First-principles data

* freestanding ZrO2 membrane with (100) faces and 6 cation layers, derived from the polar oIII polymorph (Pca2_1), c as the polar axis, adsorbate-free 1×2 supercell of area 51 Å² containing 2 Al_Zr and 1 V_O, dopants in the second cation layer from the surface: one-shot HSE06 on r²SCAN+rVV10 orbitals and geometries (remark: the same calculation in r2SCAN+rVV10 missed its lab check; the doped film is only metastable; includes the doped film's leaving its phase with the dopants in the middle) Al segregation energy ΔE_seg (mid-film reference, negative when energetically preferred) 0.205 eV per Al
* isolated slab with 6 metal-atom layers built from bulk P42/nmc HfO2 in the (101) orientation, indexed on a 3.6 × 3.6 × 5.2 Å cell, 1×2 cell, bare, doped with 2 Al for Hf and 1 O vacancy per 89 Å² cell, dopants in the outermost cation layer: LDA on r²SCAN+rVV10 geometries (remark: the same calculation in r2SCAN+rVV10 missed its lab check; the doped film is only metastable with the dopants in the middle) Al segregation energy ΔE_seg (mid-film reference, negative when energetically preferred) -0.195 eV per Al